First-principles data

Compound & Space group & System & Theory & Result \\
\hline
VTa₃O₁₀ & Amm2, orthorhombic & ε_biax = +0.75% in the (100) plane & PET-MAD-S 1.6 (machine-learned potential) & volume 16.5 Å³/atom \\
Zr₅S₈Se₂ & P3̄m1, trigonal & - & PBE+D3(BJ) & theoretical smallest direct gap 0.952 eV \\
TaWGe₂Si₂ & P4mm, tetragonal & - & PBEsol & theoretical band gap 0.00 eV \\
TiZrBa₂O₆ & P4/mmm, tetragonal & uniaxial strain ε = -2% along [110] & rigid-ion Morse (force field) & energy relative to the unstrained cell 3.861 meV/atom; uniaxial stress, positive in tension -4.634 GPa \\